- ordered SnHg₀.₅Zn₀.₅S₂ (R3m): PBEsol (remark: doubtful: the gap is so narrow that the bands may be crossed or inverted) theoretical band gap 0.10 eV